{"compound": "HfSnO4", "space_group": "I4_1/amd", "method": "DFT (PBEsol)", "mean electronic relative permittivity": 4.936, "long-wavelength refractive index (mean over directions)": 2.222, "birefringence (extraordinary less ordinary index)": 0.242}